Computed values

Within PBEsol, quasi-harmonic to first order, Mg2Ir5ZnB2 in P4/mbm, no. 127 is found to have a mean linear CTE (300–1000 K, PBEsol) of 9.1 ppm/°C, an average linear thermal expansion coefficient at 300 K (PBEsol) of 8.3 ppm/°C, a PBEsol Grüneisen parameter γ at 300 K of 1.97 and a (∂P/∂T)_V at 300 K from PBEsol of 5.61 MPa/K.
Within PBEsol, quasi-harmonic to first order, inverse perovskite Ba3PbO is found to have a mean linear CTE (300–1000 K, PBEsol) of 17.2 ppm/°C, an average linear thermal expansion coefficient at 300 K (PBEsol) of 17.0 ppm/°C and a PBEsol Grüneisen parameter γ at 300 K of 1.56.
Sr2Pd2Pt2P3 in I-4m2 was studied in PBEsol, quasi-harmonic to first order, where its mean linear CTE (300–1000 K, PBEsol) equals 10.3 ppm/°C, its average linear thermal expansion coefficient at 300 K (PBEsol) equals 9.7 ppm/°C and its PBEsol Grüneisen parameter γ at 300 K equals 1.67.
ThNiSi2 in Cmcm, no. 63 was studied in PBEsol, quasi-harmonic to first order, where its mean linear CTE (300–1000 K, PBEsol) equals 9.2 ppm/°C, its average linear thermal expansion coefficient at 300 K (PBEsol) equals 8.5 ppm/°C, its PBEsol Grüneisen parameter γ at 300 K equals 1.66 and its (∂P/∂T)_V at 300 K from PBEsol equals 3.67 MPa/K.
ErTl in Pm-3m was studied in PBEsol, quasi-harmonic to first order, where its mean linear CTE (300–1000 K, PBEsol) equals 17.1 ppm/°C, its average linear thermal expansion coefficient at 300 K (PBEsol) equals 16.8 ppm/°C, its PBEsol Grüneisen parameter γ at 300 K equals 1.95 and its (∂P/∂T)_V at 300 K from PBEsol equals 3.20 MPa/K.
Nb5Ga4 in P6_3/mcm, no. 193 was studied in PBEsol, quasi-harmonic to first order, where its mean linear CTE (300–1000 K, PBEsol) equals 8.0 ppm/°C, its average linear thermal expansion coefficient at 300 K (PBEsol) equals 7.6 ppm/°C, its PBEsol Grüneisen parameter γ at 300 K equals 1.62 and its (∂P/∂T)_V at 300 K from PBEsol equals 3.89 MPa/K.
PrTiN2 in Pmmn, no. 59 was studied in PBEsol, quasi-harmonic to first order, where its mean linear CTE (300–1000 K, PBEsol) equals 9.2 ppm/°C, its average linear thermal expansion coefficient at 300 K (PBEsol) equals 8.1 ppm/°C, its PBEsol Grüneisen parameter γ at 300 K equals 1.68 and its (∂P/∂T)_V at 300 K from PBEsol equals 4.21 MPa/K.
Within PBEsol, quasi-harmonic to first order, GdIr4B4 in P4_2/n, no. 86 is found to have a mean linear CTE (300–1000 K, PBEsol) of 6.4 ppm/°C, an average linear thermal expansion coefficient at 300 K (PBEsol) of 5.5 ppm/°C, a PBEsol Grüneisen parameter γ at 300 K of 1.54 and a (∂P/∂T)_V at 300 K from PBEsol of 4.05 MPa/K.
Within PBEsol, quasi-harmonic to first order, ScNb4GaSi3 in Pc is found to have a mean linear CTE (300–1000 K, PBEsol) of 7.7 ppm/°C, an average linear thermal expansion coefficient at 300 K (PBEsol) of 7.0 ppm/°C, a PBEsol Grüneisen parameter γ at 300 K of 1.54 and a (∂P/∂T)_V at 300 K from PBEsol of 3.48 MPa/K.
Within PBEsol, quasi-harmonic to first order, Pt3Ga7 in Im-3m, no. 229 is found to have a mean linear CTE (300–1000 K, PBEsol) of 11.1 ppm/°C, an average linear thermal expansion coefficient at 300 K (PBEsol) of 10.7 ppm/°C, a PBEsol Grüneisen parameter γ at 300 K of 1.71 and a (∂P/∂T)_V at 300 K from PBEsol of 4.06 MPa/K.
GdCo12B6 in R-3m, no. 166 was studied in PBEsol, quasi-harmonic to first order, where its mean linear CTE (300–1000 K, PBEsol) equals 8.2 ppm/°C, its average linear thermal expansion coefficient at 300 K (PBEsol) equals 7.0 ppm/°C, its PBEsol Grüneisen parameter γ at 300 K equals 1.39 and its (∂P/∂T)_V at 300 K from PBEsol equals 4.89 MPa/K.
Within PBEsol, quasi-harmonic to first order, Dy2NiAs2 in P6_3/mmc, no. 194 is found to have a mean linear CTE (300–1000 K, PBEsol) of 8.1 ppm/°C, an average linear thermal expansion coefficient at 300 K (PBEsol) of 7.7 ppm/°C, a PBEsol Grüneisen parameter γ at 300 K of 1.18 and a (∂P/∂T)_V at 300 K from PBEsol of 2.37 MPa/K.